When NaAcPb2S4 (Fmmm) is calculated with PBEsol, the volume per atom is 25.9 Å^3/atom.

We ran PET-MAD-S 1.6+D3(BJ) (machine-learned potential) on AlB4N5 (I-4m2) (remark: without LO-TO splitting) and found that its highest phonon wavenumber at q = 0 (without LO–TO splitting) is 1202 cm-1.

When MnAlSbS (R3m) is calculated with PET-OMat-S (machine-learned potential) (remark: not the ground state), the volume per atom is 25.8 Å^3/atom.

We ran PBEsol on Si2CSn (Ama2) and found that its ΔEf is 0.42 eV per atom.

When Ti5AgIn4 (P4/mmm) is calculated with r2SCAN, the volume per atom is 18.6 Å^3/atom.

We ran PET-OMat-S (machine-learned potential) on Ca2MgAu2 (Immm) and found that its bulk modulus B0 is 50 GPa.

We ran PET-MAD-S 1.6 (machine-learned potential) on Ge5S3Te2 (Immm) and found that its ΔEf is -0.06 eV per atom.

When V2Si2O7 (Fd-3m) is calculated with PET-OMat-S (machine-learned potential) (remark: without LO-TO splitting), the highest phonon wavenumber at q = 0 (without LO–TO splitting) is 876 cm-1.